Compound	System	Method	Remark	Shortest bond from adsorbate Cl to surface Zr [Å]	Shortest bond from adsorbate Si to surface O [Å]	Largest change in Si-Cl bond length on adsorption [Å]
bare m-ZrO2(001) with adsorbed SiCl4	molecular adsorption, coverage 0.93 nm⁻²	r²SCAN+rVV10	the surface is metastable, as it has a lower form; at best metastable, as a reacted form is lower in r2SCAN+rVV10	2.56	1.68	0.294